Simulation summary

| crystal | functional | remark | result |
|---|---|---|---|
| I41/amd BaCu2O2(100) on Pmc21 InGaN2(010) [wurtzite (10-10)] | r2SCAN+rVV10 | - | work of interfacial separation 1.58 J/m2; closest atomic contact across the interface 1.88 angstrom; interface dipole -1.27 eV |
| tungsten diselenide (0001) [P63/mmc] grown on gallium phosphide (100) [F-43m] | r2SCAN+rVV10 | - | work of interfacial separation 0.33 J/m2; closest atomic contact across the interface 3.02 angstrom; interface dipole -0.36 eV |
| Zr5Al3C(10-10) [P63/mcm] grown on scandium oxide (110) [Ia-3] | r2SCAN+rVV10 | this method failed a lab check: work of separation | work of interfacial separation 1.54 J/m2 |
| nickel(II) sulfide (10-11) [R3m] grown on sodium phosphide (10-10) [P63/mmc] | r2SCAN+rVV10 | this method failed a lab check: work of separation | work of interfacial separation 1.04 J/m2 |
| zinc telluride (110) [F-43m] grown on thallium indium ditelluride (110) [I4/mcm] | r2SCAN+rVV10 | - | work of interfacial separation 0.43 J/m2; closest atomic contact across the interface 2.78 angstrom; interface dipole 0.66 eV |
| lanthanum gallate (001) [Pnma] grown on zinc telluride (110) [F-43m] | r2SCAN+rVV10 | - | work of interfacial separation 0.67 J/m2; closest atomic contact across the interface 1.97 angstrom; interface dipole -0.49 eV |
| Mo3Ga(110) [Pm-3n] grown on FeCo(110) [Pm-3m] | r2SCAN+rVV10 | - | work of interfacial separation 4.57 J/m2; closest atomic contact across the interface 2.42 angstrom; Φ(Mo3Ga) − Φ(FeCo) -1.01 eV |
| niobium iron antimonide (110) [F-43m] grown on zinc monoantimonide (010) [Pbca] | r2SCAN+rVV10 | - | work of interfacial separation 2.02 J/m2; closest atomic contact across the interface 2.38 angstrom; interface dipole -0.21 eV |
| lanthanum yttrium oxide (100) [Pnma] grown on rhodium(III) sulfide (001) [Pbcn] | r2SCAN+rVV10 | - | work of interfacial separation 1.61 J/m2; closest atomic contact across the interface 2.13 angstrom; interface dipole -2.10 eV |
| Fm-3m ZrO2(110) on P-4m2 InGaP2(100) [zincblende (110)] | r2SCAN+rVV10 | - | work of interfacial separation 0.79 J/m2; closest atomic contact across the interface 2.10 angstrom; interface dipole -0.85 eV |
| indium germanate (010) [C2/m] grown on gallium oxide (0001) [R-3c] | r2SCAN+rVV10 | - | work of interfacial separation 1.90 J/m2; closest atomic contact across the interface 1.85 angstrom; interface dipole 0.25 eV |
| copper(I) bromide (110) [F-43m] grown on zinc selenide (110) [F-43m] | r2SCAN+rVV10 | - | work of separation (WoS) 0.73 J/m2; minimum atom–atom separation across the interface 2.32 angstrom; interface dipole 0.09 eV |